Compound  System  Functional  Remark  Result
(100) surface of silicon, initially bare with p(2×2) buckled dimers, after addition of 13.5 fluorine atoms per square nanometer  one impact of a neutral 25 eV Cl atom, θ$_i$ = 0°, aimed at a spot 0.1 Å from the highest-lying Si atom, trajectory line 1.30 Å from F lying 0.8 Å above the top and 1.50 Å from F lying 0.6 Å above the top, T = 0 K, depth counted down from the host's highest atom, negative above it  r2SCAN molecular dynamics  one trajectory, not a mean  E$_{kin}$ of the slab at 0.8 fs 0.00 eV; E$_{kin}$ of the slab at 6.1 fs 0.00 eV; E$_{kin}$ of the slab at 11.5 fs 0.04 eV; E$_{kin}$ of the slab at 17 fs 0.58 eV; E$_{kin}$ of the slab at 23.2 fs 7.03 eV; E$_{kin}$ of the slab at 27.9 fs 16.43 eV
fluorinated m-HfO$_2$($\bar{1}$11) (18.3 F nm⁻²) after 4.6 nm⁻² O → 2 F exchanges  one impact of a neutral 25 eV Ar atom, target at 0 K, bombarded at normal incidence, line of incidence 0.85 Å from F (2.1 Å below the surface) and 1.61 Å from Hf (2.9 Å below), depth zero at the highest host atom, negative on the vacuum side  r2SCAN molecular dynamics  the total energy wasn't well conserved; one trajectory, not a mean  E$_{kin}$ of the slab at 264.6 fs 8.45 eV; E$_{kin}$ of the slab at 306.6 fs 9.52 eV